Formula, Case, Method, Remark, Result
Tl on AlGaAs2(110), -, DFT-r2SCAN, -, interface energy per unit area 0.77 J/m²
AlAs/Al0.5625Ga0.4375As on GaAs(001), -, HSE06 + spin-orbit coupling, -, conduction band offset of Al0.5625Ga0.4375As with respect to AlAs 0.243 eV; valence band offset of AlAs with respect to Al0.5625Ga0.4375As -0.258 eV; calculated band gap Eg of AlAs 1.971 eV; calculated band gap Eg of Al0.5625Ga0.4375As 1.956 eV
TbTe (100) (Fm-3m)/ZrO2 (101) (P42/nmc) interface, -, r2SCAN+rVV10, -, minimum distance across the interface d_min 2.18 Å; interface dipole Δ -0.07 eV
MgAu (110) (Pm-3m)/Si2N2O (010) (Cmc21) interface, -, r2SCAN+rVV10, -, minimum distance across the interface d_min 1.99 Å; interface dipole Δ -0.51 eV
Pd impurity on the Ni site at the interface between NiSi0.5Ge0.5(010) and Si0.5Ge0.5(001), 1.62×10¹⁴ per cm², DFT-r2SCAN, an idealized interface; this method failed its lab check, "relative energy (Si site in bulk-like Si0.5Ge0.5 vs. main interface site) 1.91 eV; relative energy (Ge site in bulk-like Si0.5Ge0.5 vs. main interface site) 1.84 eV; substitutional impurity energy on the nickel site in the second atomic plane of NiSi0.5Ge0.5, referenced to the principal interface site 0.00 eV; relative energy (substituting for Ni in atomic layer 3 of NiSi0.5Ge0.5, vs. main interface site) 0.36 eV; relative energy (Ni site in bulk-like NiSi0.5Ge0.5 vs. main interface site) 0.26 eV"
SnO2 (110) (P42/mnm)/Rb2P3 (001) (Fmmm) heterostructure, -, r2SCAN+rVV10 with HSE06 band edges, -, valence band offset of SnO2 with respect to Rb2P3 -3.21 eV; conduction band offset of SnO2 with respect to Rb2P3 -1.72 eV
Cmcm YSi(111) on F-43m InSb(110), -, r2SCAN+rVV10, this method failed a lab check: work of separation, ideal work of separation 1.11 J/m²
Sr (111) on B-type pentoxide-structured Nb2O5 (111), -, r2SCAN+rVV10, -, separation between the metal and substrate slabs 0.51 Å
I4/mmm In(110) on P2/c ScNbO4(11-1), -, r2SCAN+rVV10 with HSE06 band edges, this method failed a lab check: a barrier's change between two metals on one substrate, n-type Schottky barrier 0.80 eV; p-type Schottky barrier 4.34 eV
PtSi (100) (Pnma)/V3Sn (111) (Pm-3n) interface, -, r2SCAN+rVV10, -, ideal work of separation 4.68 J/m²; minimum distance across the interface d_min 2.36 Å; contact potential difference V_CPD 1.13 eV
WN (10-10) (P-6m2)/CsN3 (110) (I4/mcm) interface, -, r2SCAN+rVV10, -, minimum distance across the interface d_min 3.40 Å; interface dipole Δ 1.60 eV
TiB2 (10-11) (P6/mmm) deposited on CdSe (110) (F-43m), -, r2SCAN+rVV10 with HSE06 band edges, this method failed a lab check: a barrier's change between two metals on one substrate, n-type Schottky barrier -0.39 eV; p-type Schottky barrier 1.78 eV
ScPd3 (110) (Pm-3m)/MgV2O6 (001) (C2/m) interface, -, r2SCAN+rVV10, -, minimum distance across the interface d_min 1.99 Å; interface dipole Δ -0.87 eV
ZrO2 (101) (P42/nmc)/NiAl (111) (Pm-3m) interface, -, r2SCAN+rVV10, it rests on a soft mode; an idealized interface; this method failed its lab check, reciprocal of the relaxed-ion interface capacitance per unit area -0.3 m²/F; EOT increase with ions allowed to relax -0.1 Å
P-3m1 PtS2(0001) on R-3c TeO3(0001), -, r2SCAN+rVV10 with HSE06 band edges, -, valence band offset of PtS2 with respect to TeO3 2.72 eV; conduction band offset of PtS2 with respect to TeO3 0.78 eV
GaP (100) with a Rh3Te2 overlayer, -, DFT-r2SCAN, -, interface energy per unit area 0.34 J/m²
"interface of Ga0.6875Al0.3125As with In0.375Ga0.625As0.0625P0.9375, coherently strained to (001)-oriented GaAs", -, HSE06 + spin-orbit coupling, -, conduction band offset of In0.375Ga0.625As0.0625P0.9375 with respect to Ga0.6875Al0.3125As -0.065 eV; valence band offset of Ga0.6875Al0.3125As with respect to In0.375Ga0.625As0.0625P0.9375 0.241 eV; calculated band gap Eg of Ga0.6875Al0.3125As 1.718 eV; calculated band gap Eg of In0.375Ga0.625As0.0625P0.9375 1.894 eV
"a-ZrO2/crystalline Re3Ni interface, interfacial oxygen 7 nm⁻²", -, DFT-r2SCAN, a learned potential made the glass; this method failed its lab check, effective metal work function 5.191 eV
RuAl(110) on SnO(001) (litharge structure), -, r2SCAN+rVV10 with HSE06 band edges, -, n-type Schottky barrier -0.28 eV
F-43m ScPtSb(110) on F-43m ScNiBi(110), -, r2SCAN+rVV10 with HSE06 band edges, -, valence band offset of ScPtSb with respect to ScNiBi 0.19 eV; conduction band offset of ScPtSb with respect to ScNiBi 0.76 eV
"interface of Ga0.25Al0.75As with AlAs, coherently strained to (001)-oriented Ga0.25Al0.75As", -, HSE06 + spin-orbit coupling, -, conduction band offset of AlAs with respect to Ga0.25Al0.75As -0.139 eV; valence band offset of Ga0.25Al0.75As with respect to AlAs 0.151 eV; calculated band gap Eg of Ga0.25Al0.75As 1.976 eV; calculated band gap Eg of AlAs 1.988 eV
Ca2Ge (001) (Pnma)/Ag2BaSnSe4 (001) (I222) heterostructure, -, r2SCAN+rVV10 with HSE06 band edges, -, valence band offset of Ca2Ge with respect to Ag2BaSnSe4 0.30 eV; conduction band offset of Ca2Ge with respect to Ag2BaSnSe4 0.13 eV
Ti dopant on the interfacial Ni site of the NiSi(001)/Si(001) contact, 1.12×10¹⁴ per cm², DFT-HSE06, the contact is strongly strained; an idealized interface; the same calculation in r2SCAN failed its lab check, segregation energy E_seg from the NiSi interior -1.88 eV
Pm-3m TiIr3(111) on Pm-3m PdCu3(111), -, r2SCAN+rVV10, -, ideal work of separation 4.29 J/m²; minimum distance across the interface d_min 2.59 Å; contact potential difference V_CPD 0.40 eV
NbN (100) (Fm-3m)/TiPtSn (100) (F-43m) interface, -, r2SCAN+rVV10, -, minimum distance across the interface d_min 2.09 Å; interface dipole Δ -1.16 eV
C2/m Sr2Ru3O10(10-1) on Cmcm CaAg(001), -, r2SCAN+rVV10, -, ideal work of separation 3.35 J/m²; minimum distance across the interface d_min 2.09 Å; contact potential difference V_CPD 2.42 eV
Rh (100)/single-layer MoSe2, -, r2SCAN+rVV10 with HSE06 band edges, "this method failed a lab check: a barrier's change between two contacts, against spectra", n-type Schottky barrier 0.896 eV; p-type Schottky barrier 0.909 eV
a-ZrO1.45N0.36 in contact with single-layer WSe2, -, r2SCAN with hybrid band edges, a learned potential made the glass; this method failed its lab check, conduction band offset of ZrO1.45N0.36 with respect to WSe2 0.966 eV; valence band offset of WSe2 with respect to ZrO1.45N0.36 1.41 eV
"interface of PbZrO3 with SrSn0.5Zr0.5O3, coherently strained to (001)-oriented BaSnO3", -, a dielectric-dependent hybrid + spin-orbit coupling, this method failed a lab check: barrier for electrons, conduction band offset of SrSn0.5Zr0.5O3 with respect to PbZrO3 1.543 eV
SrSn (010) (Cmcm)/Mo3Ga (110) (Pm-3n) interface, -, r2SCAN+rVV10, -, ideal work of separation 2.05 J/m²; minimum distance across the interface d_min 2.76 Å; contact potential difference V_CPD -1.77 eV
TiGe2 (111) (Fddd) deposited on HgCdTe2 (100) (P-4m2) [zincblende (110)], -, r2SCAN+rVV10 with HSE06 band edges, this method failed a lab check: a barrier's change between two metals on one substrate, n-type Schottky barrier -0.11 eV; p-type Schottky barrier 0.54 eV
"interface of Ge0.90625Si0.09375 with Ge0.6875Si0.3125, coherently strained to (001)-oriented Si0.1875Ge0.8125", -, HSE06 + spin-orbit coupling, -, conduction band offset of Ge0.6875Si0.3125 with respect to Ge0.90625Si0.09375 -0.124 eV; valence band offset of Ge0.90625Si0.09375 with respect to Ge0.6875Si0.3125 0.180 eV; calculated band gap Eg of Ge0.90625Si0.09375 0.808 eV; calculated band gap Eg of Ge0.6875Si0.3125 0.863 eV